HSE06 hybrid DFT run on Cl7Re6Se8Tl5 (space group R3c) finished: theoretical E_gap = 2.81 eV
an optimally tuned hybrid with spin-orbit coupling run on As2Se2Te (space group P2_1/c) finished: theoretical E_gap = 2.00 eV; vs lab value: As2Se2Te (amorphous): optical gap 1.0 eV (298 K, glass; edge at 15% transmission, 0.178 cm thick (absorption about 8 cm-1), optical transmission)